bare (111)-oriented aluminum surface, ordered monolayer of the alcohol C4H10O (R-OH → RO* + ½ H2, R = butyl), 1-molecule cell, 3.63 molecules/nm² by rev-vdW-DF2 (remark: not checked against measurements; a thicker slab binds a little more weakly) -> ΔE_rxn per molecule (vs uncoated surface + gas, negative if favourable) -1.42 eV, area-normalized reaction energy with respect to the uncoated substrate and the vapor (negative values favorable) -5.1 eV/nm²
amorphous In-Zn oxide (In:Zn = 1:2), O atom (neighbours Zn at 1.97 Å (which has 4 O), Zn at 2.08 Å (5 O), In at 2.17 Å (6 O), Zn at 2.37 Å (4 O); 2.57 Å from the defect) at interstitial H (charge -1; as H on metal; nearest metals Zn at 1.6 Å, In at 1.8 Å, Zn at 2.3 Å, Zn at 3.3 Å and In at 3.4 Å) by r²SCAN (remark: such values missed their lab check; a learned potential made the glass; usually not the lowest form at this charge) -> ¹⁷O C_Q -3.00 MHz, asymmetry parameter of the nuclear quadrupole interaction 0.83
SiC (space group F-43m), [221] tensile deformation with full transverse and shear relaxation by r²SCAN -> elastic strain energy per atom under a tensile strain of 1% 1.7 meV atom⁻¹, elastic strain energy per atom under a tensile strain of 2.5% 10.2 meV atom⁻¹, elastic strain energy per atom under a tensile strain of 5% 39.1 meV atom⁻¹, elastic strain energy per atom under a tensile strain of 7.5% 83.8 meV atom⁻¹, elastic strain energy per atom under a tensile strain of 10% 141.5 meV atom⁻¹, elastic strain energy per atom under a tensile strain of 12.5% 209.2 meV atom⁻¹
gaseous MoO(SiH2ClO)(acac)2Cl, acac: acetylacetonate by ωB97X-V -> permanent dipole moment 4.24 D
free-standing rutile (P42/mnm) GeO2(110) slab with 4 cation layers, each face: 1 O sites substituted by 2 F per site, 2×1 cell, 36 Å² by r2SCAN+rVV10 (remark: not checked against measurements) -> cation-plane spacing d(1–2), numbered from the outermost plane, mean of top and bottom 3.137 Å, cation-plane spacing d(2–3), numbered from the outermost plane, mean of top and bottom 3.118 Å
alpha-Al2O3 (space group R-3c), Ge–Ge complex (Ge(Al)–Ge(Al)), charge +1, spin 1/2, about C3 symmetry, nucleus: Al with 6 O at 1.83 to 2.01 Å, 3.7 Å from the atom with the most spin, mean of 3 alike by DD-PBE0 on HSE06 geometries (remark: this charge is never the stable one; the isotropic part lacks core polarization) -> isotropic ²⁷Al HFCC 5.26 MHz, ²⁷Al anisotropic hyperfine constant b (A∥ = a + 2b) 0.62 MHz
α-cristobalite SiO2(101) with 4.9 single silanols per nm², N atom (in C8H24N4O3Ta; bonded to 2 C and Ta; accepting an H bond from O; N-C 1.43 to 1.47 Å, N-Ta 2.17 Å; one of 3 alike) of the adsorbed product of the step O-Ta(NMe2)4* + O3 → O-Ta(NMe2)3(NMeCH2-OOOH)* (earlier: Ta(NMe2)5 binds at O-H and loses NMe2 as HNMe2), coverage 0.61 per nm² by r2SCAN+rVV10 (remark: the product may have lower forms) -> H···acceptor distance of the hydrogen bond accepted from O 1.80 Å, height above the topmost non-hydrogen atom of the adsorbate-free surface 1.6 Å
exchange reaction Rh(CH2CHCH2)3(g) + TiCl4(g) → Rh(CH2CHCH2)2Cl(g) + Ti(CH2CHCH2)Cl3(g) by ωB97X-D3(BJ) -> relative entropy ΔS of the singlet TS in step 2 of 2 at 298 K and 1 bar (separated reactants as zero) -179.7 J/(mol K), zero-point correction to the barrier measured from the separated reactants for step 2 of 2 on the singlet pathway 3.1 kJ/mol
NiCl2(10-14), reaction Ni(acnac)* + Cl* + Hacnac(g) → Ni(acnac)2* + HCl(g) (acnac = 4-iminopent-2-en-2-olate) at a top Ni atom (originally bonded to 5 Cl), 1.44 nm² surface cell by RPBE//r2SCAN+rVV10 (remark: not checked against measurements) -> ligand uptake energy (negative = exothermic) 0.97 eV
gaseous MoMeCl5, name: pentachloro(methyl)molybdenum by binary-encounter-Bethe (BEB) theory on G0W0 levels//ωB97X-D3(BJ) (remark: not checked against measurements) -> total cross section for ionization by electron impact at 12 eV 0.719 Å², total cross section for ionization by electron impact at 15 eV 3.99 Å², total cross section for ionization by electron impact at 20 eV 10.4 Å², total cross section for ionization by electron impact at 30 eV 18.6 Å², total cross section for ionization by electron impact at 50 eV 24.8 Å², total cross section for ionization by electron impact at 70 eV 25.8 Å²
HfZrO4 (space group Pc), La–Ta complex (La(Hf)–Ta(Hf)), chemically ordered alloy, most stable configuration at every charge state by r²SCAN (remark: not checked against measurements) -> defect relaxation volume in charge state -1 at EF = E_VBM 13.5 Å³, relaxation volume for q = -1, EF at the CBM 11.5 Å³
SiH3Br adsorbed on Si/Ti-terminated C54-TiSi2(131) (axes a < b < c) by detailed balance with unit sticking on optB88-vdW//rev-vdW-DF2 (remark: the same calculation in rev-vdW-DF2 missed its lab check on binding energies; some starts fell apart, so it may be short-lived) -> log10 of the rate constant for desorption in s⁻¹ at 200 °C -0.4, log10 of the rate constant for desorption in s⁻¹ at 300 °C 2.5, log10 of the rate constant for desorption in s⁻¹ at 400 °C 4.5
exchange reaction AlH(CH3)2(g) + SiH4(g) → AlH2(CH3)(g) + SiH3CH3(g) by r2SCAN-D4//ωB97X-D3(BJ) (remark: not checked against measurements) -> activation enthalpy ΔH‡ at 298 K for the singlet pathway from isolated reactants 75.7 kJ/mol
bare Ir(111), band of the C-H stretch of CH3 bonded to N (the lower in wavenumber of 2 such; 2 modes per cell) at the reacting site after the step SiMe3* → SiMe2* + Me* (earlier: SiMe3(NMe2) dissociates at its bond to NMe2), 1.0 nm² cell by rev-vdW-DF2 (remark: such values missed their lab check in r2SCAN+rVV10; the product may have lower forms) -> harmonic band position averaged over modes with intensities as weights 2770 1/cm
cluster of 6 Cu atoms on adsorbate-free Si(100) in the p(2×2) buckled-dimer reconstruction, minimum-energy configuration found, non-reacted with the surface by r2SCAN+rVV10 (remark: this method missed its lab check; may include a change of the surface itself; an atom lies within the surface; includes the cost of raising sunken adatoms to the surface; the intact adatom is only metastable; rests on an intact structure that is metastable against reacting with the surface) -> reaction energy for cluster(N) → cluster(N−1) + isolated adatom, all adsorbed 0.33 eV
shorted FeCAP made of (001)-oriented Pca21 Hf0.5Zr0.5O2 and (111)-oriented, nitrogen-terminated TiN electrodes, 8 cation planes thick, ordered alloy, rock-salt TiN strained to fit the film, abrupt single-domain model, polarization counted from cubic fluorite, with 1 O removed for each outermost cation at its top interface, polarized toward the top interface, planes counted from the interface that the polarization points away from by r2SCAN+rVV10 (remark: not checked against measurements; an electrode reconstructed) -> local cation–anion polar displacement normal to the interface at cation plane 2 0.24 Å, local cation–anion polar displacement normal to the interface at cation plane 3 0.25 Å, local cation–anion polar displacement normal to the interface at cation plane 4 0.24 Å, local cation–anion polar displacement normal to the interface at cation plane 5 0.24 Å, local cation–anion polar displacement normal to the interface at cation plane 6 0.24 Å, local cation–anion polar displacement normal to the interface at cation plane 7 0.22 Å
c-In2O3, Os atom occupying an In lattice site, indium site having 6 oxygen neighbours, mean distance 2.19 Å, excess of spin-up over spin-down worth 2 μB at charge +3 and 3 μB at charge +2, charge +2 relaxed to a metastable form by r²SCAN (remark: this method missed its lab check) -> (2+/3+) defect level above the top of the valence band 0.48 eV, (2+/3+) defect level below the bottom of the conduction band 1.19 eV
Ni3Si (space group Pm-3m), Ga diffusing by the vacancy mechanism, occupying the Ni lattice site, associated with a missing Ni atom by PBEsol on r2SCAN geometries (remark: not checked against measurements; an upper bound; activation energies built on it missed their lab check) -> barrier to long-range 3D migration 1.08 eV, peak energy of the highest impurity–vacancy exchange step, measured from the most strongly bound impurity–vacancy pair 0.70 eV
interstitial C near the interface of SiO2 on the polar faces of 4H-SiC, 4.5 Å into the amorphous SiO2 from interface 2, the C face, (000-1), of 4H-SiC against SiO2, bonded to 1 O + 1 Si at charge +2, bonded to 1 O + 2 Si at charge -2 by HSE06 (remark: one site in one model; includes a wider rearrangement of the stack; its rebonding leaves an atom further out short of a bond; involves a charge that breaks a bond of the interface's own; not converged with the cell's size; this method missed its lab check) -> effective correlation energy U_eff at charge state 0 2.61 eV, effective correlation energy U_eff at charge state -1 0.73 eV
aqueous conversion of [Ce(H2PO4)2(H2O)7]²⁺ (tricapped trigonal prismatic, singlet, ligand bound by 2 phosphoryl O, protonated at phosphoryl O ×4) to [Ce(H2PO4)2(H2O)6]²⁺ (square antiprismatic, singlet, ligand bound by 2 phosphoryl O, protonated at phosphoryl O ×4), balanced by liquid water; ligand, in any protonation state: phosphate by ωB97M-V/SMD//B3LYP-D4 with 12 explicit outer waters and a learned potential's vibrations (remark: not checked against measurements; unsure by about 10 kJ/mol) -> standard Gibbs energy difference (products − reactants) at 25 °C 39.0 kJ/mol
zinc-blende GaAs (space group F-43m), B–vacancy complex (B(Ga)–V(As)), total magnetic moment 0 μB for q = +1 and 1 μB for q = 0, metastable configuration at q = 0 by HISS (remark: from an extrapolated curve; such barriers missed their lab check, and real ones can be far lower) -> classical hole capture barrier at charge 0 from the configuration coordinate diagram 0.79 eV
N-on-O substitutional defect near the amorphous Al2O3/amorphous InGa3Zn2O8 heterointerface, a-InGa3Zn2O8 side of interface 1, d = 0.2 Å by r²SCAN (remark: one site in one model; shallow levels aren't counted; a nearby site is lower; a lower state of another sort isn't counted; includes a wider rearrangement of the stack; a more oxidized form may be more stable) -> equilibrium trap charge state with EF at Ev of a-InGa3Zn2O8 5 e, stable charge state at the CBM of amorphous InGa3Zn2O8 -1 e
free pair of neutral technetium and rhenium atoms, lowest of the calculated electronic states by scalar-relativistic r2SCAN -> energy separation of the two lowest-lying electronic configurations found at an internuclear distance of 1.4 Å 0.18 eV, energy separation of the two lowest-lying electronic configurations found at an internuclear distance of 1.5 Å 0.20 eV, energy separation of the two lowest-lying electronic configurations found at an internuclear distance of 1.6 Å 0.03 eV, energy separation of the two lowest-lying electronic configurations found at an internuclear distance of 1.8 Å 0.06 eV, energy separation of the two lowest-lying electronic configurations found at an internuclear distance of 2 Å 0.14 eV
amorphous oxide of In and Zn in the atomic ratio 2:1, O atom (bonded to 2 In and 2 Zn at 2.02 to 2.19 Å), defect-free, melt-quenched sample 7 by LAK on r2SCAN geometries (remark: such values missed their lab check; a learned potential made the glass) -> ¹⁷O C_Q -1.72 MHz